low-density amorphous structure of InGaZnO4 at 5.53 grams per cubic centimetre, Zn atom (bonded to 4 O; 3.15 Å from the defect) at an O vacancy holding two H (charge +2; as one H on metal and a hydroxyl; the missing O was bonded to 2 In and 2 Zn; nearest metals In at 1.9 Å, In at 2.1 Å, Zn at 2.4 Å, Zn at 3.1 Å and Ga at 3.6 Å)
functional: HSE06 on r2SCAN geometries
remark: such values missed their lab check; a learned potential made the glass; the sign means little, as η is near 1
⁶⁷Zn NQCC (C_Q): 21.9 MHz